Calculated properties

| crystal | space group | system | theory | remark | result |
|---|---|---|---|---|---|
| Ga$_4$Cu$_3$La | No. 123 | neutral Ga antisite on the Cu site (8-fold site), pure-element reservoirs, 32-atom supercell | hybrid DFT (HSE06) | doubtful: it includes the strain energy of another functional's geometry | E$_f$ 0.52 eV |
| Sn$_2$GeS$_2$Se$_4$ | No. 12 | sheet, 1-layer-thick film | SCAN+rVV10 | - | valence band maximum below the vacuum level 6.19 eV |
| GaPdHf$_4$ | No. 124 | - | DFT (r2SCAN) | - | average DOS within approximately ±0.4 eV of the Fermi level 0.958 states/eV per atom |
| Mo$_2$TlO$_2$Cl$_7$ | No. 2 | Mo-site Sc (5-fold site), substitution level 1/8 | DFT (PBEsol) | - | a-axis lattice constant 7.014 Å; lattice parameter b 9.202 Å; cell length c 9.839 Å; average distance from the dopant site to its nearest neighbor 1.768 Å; relative change in volume per atom 0.079 % |
| A15 AuV$_3$ | - | Au-site Y, substitution level 1/8 | r2SCAN+D3(BJ) | - | energy of substitution 3.12 eV |
| Cu$_2$AgNi(1 0 0) surface | No. 139 | d$_{slab}$ = 5.6 Å | HISS | doubtful: it includes the strain energy of another functional's geometry | surface energy per unit area 1.38 J m⁻² |
| Zn$_2$Ir$_4$ZrHf | No. 123 | neutral Zr monovacancy, 32-atom host supercell | BEEF-vdW | - | average DOS within approximately ±0.4 eV of the Fermi level 0.331 states/eV per atom |
| Fe$_5$Ge(11$\bar{2}$0) surface | No. 164 | d$_{slab}$ = 4.0 Å | SOGGA | - | net spin moment 2.00 Bohr magnetons per atom |
| potassium hexafluoroplatinate(V) (KPtF$_6$) | No. 148 | (11$\bar{2}$0)-oriented surface, d$_{slab}$ = 11.2 Å | DFT (LDA) | - | average DOS within approximately ±0.2 eV of the Fermi level 1.350 states/eV per atom |
| Ga$_2$Au$_2$HfBa | No. 187 | - | hybrid DFT (HSE06) | doubtful: it includes the strain energy of another functional's geometry | formation energy -0.64 eV/atom |
| Sc$_6$GeTe$_3$S$_2$ | No. 5 | - | hybrid DFT (HSE06) | - | calculated bandgap 0.00 eV |
| BiGaO3 | P21/c | (001) surface, 15.1 Å film | DFT (PBEsol) | - | electron affinity 2.80 eV |